| Crystal | Space group | Theory | Result |
|---|---|---|---|
| NbMnB2 | Pnma | r²SCAN | site magnetic moment (max.) 1.64 μB; μ$_{0M}$ 0.00 T; magnitude of the spin polarisation of the Fermi-level density of states 0.00 %; E(lowest non-FM order) − E(FM) -39 meV per magnetic atom |
| CuWF$_8$ | P-1 | r2SCAN+rVV10 | site magnetic moment (max.) 0.73 μB; μ$_{0M}$ 0.00 T; E(lowest non-FM order) − E(FM) -43 meV per magnetic atom |
| TiMo$_6$Se$_8$ | R-3 | r²SCAN | site magnetic moment (max.) 1.36 μB; μ$_{0M}$ 0.00 T; magnitude of the spin polarisation of the Fermi-level density of states 0.00 %; E(lowest non-FM order) − E(FM) -23 meV per magnetic atom |
| BiCuNi$_2$O$_6$ | Cmmm | HSE06+D3 | site magnetic moment (max.) 1.68 μB; μ$_{0M}$ 0.00 T; E(lowest non-FM order) − E(FM) -18 meV per magnetic atom |
| La$_2$CoTiS$_5$ | P4mm | r2SCAN+rVV10 | site magnetic moment (max.) 1.69 μB; μ$_{0M}$ 0.00 T; magnitude of the spin polarisation of the Fermi-level density of states 0.00 %; E(lowest non-FM order) − E(FM) -13 meV per magnetic atom |
| Nb$_3$Mo$_9$Mn$_8$C$_4$ | R32 | r²SCAN | site magnetic moment (max.) 3.49 μB; μ$_{0M}$ 0.00 T; magnitude of the spin polarisation of the Fermi-level density of states 0.00 %; E(lowest non-FM order) − E(FM) -149 meV per magnetic atom |
| RbAgFeF$_6$ | Imma | r2SCAN+U | site magnetic moment (max.) 4.00 μB; μ$_{0M}$ 0.00 T; E(lowest non-FM order) − E(FM) -104.7 meV per magnetic atom |
| Ni11Ir | P-62m | r²SCAN | site magnetic moment (max.) 0.83 μB; μ$_{0M}$ 0.79 T; magnitude of the spin polarisation of the Fermi-level density of states 79 %; E(lowest non-FM order) − E(FM) 90 meV per magnetic atom |
| LaCo$_6$Si$_6$ | C2/m | r²SCAN | site magnetic moment (max.) 0.81 μB; μ$_{0M}$ 0.00 T; magnitude of the spin polarisation of the Fermi-level density of states 0.00 %; E(lowest non-FM order) − E(FM) -14 meV per magnetic atom |
| FePdSb$_4$ | P2$_1$/c | r2SCAN+rVV10 | site magnetic moment (max.) 2.46 μB; μ$_{0M}$ 0.00 T; magnitude of the spin polarisation of the Fermi-level density of states 0.00 %; E(lowest non-FM order) − E(FM) -39 meV per magnetic atom |
| CuNiFeKrS$_4$ | P-3 | r2SCAN+rVV10 | site magnetic moment (max.) 3.44 μB; μ$_{0M}$ 0.16 T; magnitude of the spin polarisation of the Fermi-level density of states 26 %; E(lowest non-FM order) − E(FM) 5 meV per magnetic atom |
| Sc$_3$VC$_4$ | Immm | r²SCAN | site magnetic moment (max.) 0.99 μB; μ$_{0M}$ 0.00 T; magnitude of the spin polarisation of the Fermi-level density of states 0.00 %; E(lowest non-FM order) − E(FM) -51 meV per magnetic atom |
| Nb$_4$V$_3$Mn$_{11}$ | P-3m1 | r²SCAN | site magnetic moment (max.) 3.57 μB; μ$_{0M}$ 0.85 T; magnitude of the spin polarisation of the Fermi-level density of states 13 % |
| Ca$_2$TiTcO$_6$ | P2$_1$/c | r²SCAN | site magnetic moment (max.) 1.59 μB; μ$_{0M}$ 0.00 T; E(lowest non-FM order) − E(FM) -61 meV per magnetic atom |
| Ni$_2$GaAlS$_5$ | P6$_3$mc | r2SCAN+rVV10 | site magnetic moment (max.) 1.33 μB; μ$_{0M}$ 0.00 T; E(lowest non-FM order) − E(FM) -157 meV per magnetic atom |
| Ti$_3$O$_4$ | P4$_2$/mnm | r2SCAN+U | site magnetic moment (max.) 0.79 μB; μ$_{0M}$ 0.00 T |